Simulation summary

compound; symmetry; system; method; remark; result; experiment
CsCaBi; P4/nmm; start: r²SCAN; GW (G0W0 from r²SCAN); -; calculated Eg 2.07 eV; -
CoTcO3; Fddd; -; r²SCAN+U; -; "mass density 6.19 g/cm^3; E_hull (compound itself excluded from the hull) 81 meV/atom"; -
FeF3; P6/mmm; -; r²SCAN+U; -; E_form -2.62 eV/atom; FeF3 (R-3c): formation enthalpy -1042 kJ/mol (298 K)
Li3TaO4; P2/c; -; r²SCAN; -; reaction energy for loss of solid Li2O 0.99 eV per formula unit; -
C6H4O4S2; P1; -; r²SCAN+D4; -; "mass density 1.62 g/cm^3; E_hull (compound itself excluded from the hull) 188 meV/atom"; -
La2AuN2Br; Cmmm; -; r²SCAN; -; net spin moment 0.00 μ_B/atom; -
U2Ru5PdC2; P4/mmm; -; r²SCAN+rVV10; the magnetic order is undecided; "site magnetic moment (max.) 2.31 Bohr magnetons; magnetic polarization J 0.00 T; abs((N_↑ − N_↓)/(N_↑ + N_↓)) at EF 0.0 %; min(E_non-FM) − EFM -4 meV per magnetic atom"; -
Hg3O2I; P-1; -; r²SCAN+D4; -; net spin moment 0.00 μ_B/atom; -
Rb2ZnPdF6; Fm-3m; -; r²SCAN; -; E_form -2.47 eV/atom; -
YNi2Al3; Cmcm; -; r²SCAN; -; "mass density 4.99 g/cm^3; E_hull (compound itself excluded from the hull) 45 meV/atom; cohesive energy 4.67 eV/atom; DOS at EF 0.42 per eV per atom"; -
CuSi2P3; Imm2; -; HSE06; -; E_form -0.26 eV/atom; -
Ra2BiTaO6; R3; -; HSE06; -; calculated Eg 4.93 eV; -
BaNiAs2; Cmcm; -; r²SCAN; -; net spin moment 0.00 μ_B/atom; -
Hf2Rh2In; P4/mbm; -; r²SCAN; -; net spin moment 0.00 μ_B/atom; -
LiMnF4; P21/c; -; r²SCAN+U; -; calculated smallest valence-to-conduction band separation at the same k-point 2.11 eV; -
full-Heusler Co2ZrGa; Fm-3m; double counting: fixed, kelvin: 600; PBEsol+DMFT at 600 K with a fixed double counting, paramagnetic; -; "paramagnetic DMFT band gap 0.0 eV; effective mass enhancement from dynamical mean-field theory 1.9; Sommerfeld coefficient γ per formula unit from DMFT 27.8 mJ/(mol K²); largest long-lived local moment along one axis in paramagnetic DMFT 0.4 Bohr magnetons; largest instantaneous local magnetic moment along one axis from DMFT 1.46 Bohr magnetons"; -